{"compound": "sapphire (Al2O3)", "system": "complex formed by a nitrogen substitutional on oxygen and an yttrium substitutional on aluminum, charge +1, atom: Y with 9 O at 2.08 to 3.07 Å and 1 N at 2.19 Å, part of the defect", "method": "PBEsol ΔSCF on r2SCAN geometries", "remark": "such values missed their lab check, which had only other elements", "ΔE_B(Y 3d) relative to Y_Al (q = 0) [eV]": 0.80}
{"compound": "cubic Y2O3", "space_group": "Ia-3", "system": "Hf on Y's site next to interstitial H, charge 0, on the Y site with 6 O at 2.28 Å, atom: Y with 6 O at 2.23 to 2.43 Å and 1 H at 2.28 Å, 2.3 Å from the defect", "method": "PBEsol ΔSCF on r2SCAN geometries", "remark": "such values missed their lab check, which had only other elements", "Y 3d XPS chemical shift vs. the equivalent site in the defect-free crystal [eV]": 0.03, "Y 3d core-level binding energy shift relative to the average over Y sites in the perfect crystal [eV]": 0.01}